Simulation summary

Crystal & Case & Functional & Remark & Desorption energy of the etch product [eV] \\
\hline
fluorinated α-Al2O3(0001), with 10.2 F per nm² & reaction AlCl* + 2 F* → Al vacancy + AlF2Cl(g) at a top Al atom (originally bonded to 3 F and 3 O), in a rebuilt form of the surface, 1.37 nm² cell & rev-vdW-DF2//r2SCAN+rVV10 & not checked against measurements; the surface has many rebuilt forms, and lower ones may exist & 4.28 \\
(111)-oriented SrF$_{2}$ surface & reaction Sr(CO)2* + 2 F* → Sr vacancy + SrF2(CO)2(g) at a top Sr atom (originally bonded to 7 F), periodic surface cell, 1.29 nm² in area & rev-vdW-DF2//r2SCAN+rVV10 & not checked against measurements; a state may be metastable & 4.17 \\
fluorinated monoclinic ZrO2(-111), with 18.0 F per nm² & reaction Zr(acac)2* + 2 F* → Zr vacancy + ZrF2(acac)2(g) at a top Zr atom (originally bonded to 6 F; already out on the surface, 6.4 Å from its lattice site), in a rebuilt form of the surface, 1.33 nm² cell & HSE06-D3(BJ)//r2SCAN+rVV10 & not checked against measurements; the last uptake includes an O atom's return to its site; the surface has many rebuilt forms, and lower ones may exist; the surface is metastable, as it has a lower form & 3.91 \\
CuCl2(001) & reaction Cu(SCH3)* + Cl* → Cu vacancy + CuCl(SCH3)(g) at a top Cu atom (originally bonded to 4 Cl), 1.67 nm² cell & RPBE//r2SCAN+rVV10 & not checked against measurements; a lower magnetic state may exist; its electronic state is in doubt & 1.09 \\
β-phase ZrF$_{4}$(100) with a single added ZrF$_{4}$ unit & reaction Zr(NH2)3* + F* → ZrF(NH2)3(g) at the added Zr atom (originally bonded to 6 F), periodic surface cell, 1.54 nm² in area & HSE06-D3(BJ)//r2SCAN+rVV10 & not checked against measurements; a state may be metastable & 3.20 \\
(001)-oriented SnF$_{4}$ surface & reaction Sn(NMe2)3* + F* → Sn vacancy + SnF(NMe2)3(g) at a top Sn atom (originally bonded to 6 F), periodic surface cell, 1.65 nm² in area & HSE06-D3(BJ)//r2SCAN+rVV10 & not checked against measurements; a state may be metastable & 3.99 \\
(0001)-oriented LaF$_{3}$ surface & reaction La(OH)3* → La vacancy + La(OH)3(g) at a top La atom (originally bonded to 9 F), periodic surface cell, 1.33 nm² in area & RPBE//r2SCAN+rVV10 & not checked against measurements & 3.14 \\
MnCl2(10-14) & reaction Mn(SMe2)* + 2 Cl* → Mn vacancy + MnCl2(SMe2)(g) at a top Mn atom (originally bonded to 5 Cl), 1.58 nm² cell & RPBE//r2SCAN+rVV10 & not checked against measurements & 0.77 \\